Simulation summary

| formula | space group | case | method | fault-induced potential step ΔV (electron potential energy), crossing towards the cation face [eV] |
|---|---|---|---|---|
| CdTe (cadmium telluride) | No. 216 | intrinsic-type stacking fault on the (111) plane | HSE06 on r2SCAN geometries | 0.016 |
| ZnTe (zinc telluride) | No. 216 | coherent twin interface on the (111) plane, rotation twin, 2% biaxial tensile strain in the plane | LDA on r2SCAN geometries | -0.009 |
| BN | P63mc | inclusion of four cubically stacked layers on (0001), both faces together | PBEsol on r2SCAN geometries | -0.172 |
| ZnS (zinc sulfide) | No. 186 | (0001) I2 intrinsic stacking fault | HSE06 on r2SCAN geometries | -0.028 |
| GaN (gallium nitride) | No. 186 | I1-type BSF on (0001), normal strain of −3% across the plane (negative = compressive), σ⊥ held at the resulting value and its work included | HSE06 on r2SCAN geometries | -0.138 |
| SiC | No. 186 | (6,2) 2SSF on (0001), 4H polytype, Zhdanov symbol read towards the Si-terminated face, in-plane biaxial strain of −2% (compressive) | HSE06 on r2SCAN geometries | -0.218 |
| InAs (indium arsenide) | No. 186 | extrinsic stacking fault (ESF) on (0001) | LDA on r2SCAN geometries | -0.016 |
| CdSe (cadmium selenide) | No. 216 | 3-layer microtwin on (111), upper and lower faces combined | LDA on r2SCAN geometries | 0.040 |
| ZnSe | F-43m | coherent twin boundary on (111), a rotation twin, under 3% tensile strain along the plane's normal, counting the work against that constant stress | PBEsol on r2SCAN geometries | 0.003 |
| GaP (gallium phosphide) | No. 216 | coherent twin interface on the (111) plane, rotation twin, 2% biaxial tensile strain in the plane | LDA on r2SCAN geometries | -0.004 |
| GaAs | F-43m | coherent twin boundary on (111), a rotation twin, under 2% tensile biaxial strain in the plane | PBEsol on r2SCAN geometries | 0.006 |
| AlSb | F-43m | intrinsic stacking fault on (111), under 3% tensile strain along the plane's normal, counting the work against that constant stress | HSE06 on r2SCAN geometries | 0.006 |